DFT-PBE predicts that monoclinic Y3InGa3AlN8 (Pm) (under uniaxial strain of +3% in the [001] direction) has a cell volume per atom of 14.6 Å³/atom.
DFT-PBE gives wurtzite BeS (P63mc) (at 20 GPa) a unit cell dimension a of 3.257 Å, a lattice parameter c of 5.389 Å, a D_calc of 2.755 g/cm³, a mean nearest-neighbour distance of 2.002 Å, a shortest bond length from S to its first coordination sphere of 2.002 Å and a longest S bond length in the first coordination shell of 2.009 Å. Measurements on BeS (ZnS type, F-43m) at ambient pressure find a density of 2.36 g/cm³.